First-principles data

Compound  Space group  Method  Remark  Result
Hf<sub>3</sub>Se  Cmcm, #63  DFT-PBEsol  -  formation energy -0.63 eV/atom
SnCu<sub>6</sub>Ge  P-6m2, #187  DFT-r2SCAN  -  mean atomic volume 13.2 Å3/atom
BiAlCu  P6<sub>3</sub>mc, #186  DFT-PBEsol  -  elastic tensor component C<sub>33</sub> 91.06 GPa; elastic tensor component C<sub>44</sub> 13.92 GPa; Voigt-Reuss-Hill Poisson ratio ν<sub>VRH</sub> 0.372; polycrystalline longitudinal sound velocity 3.405 km s⁻¹; polycrystalline transverse sound velocity 1.539 km s⁻¹; θ<sub>D</sub>^el 187.2 K
Ga<sub>2</sub>In<sub>2</sub>TeSe<sub>5</sub>  Cm, #8  r2SCAN+rVV10  doubtful: it includes the strain energy of another functional's geometry  formation energy -0.63 eV/atom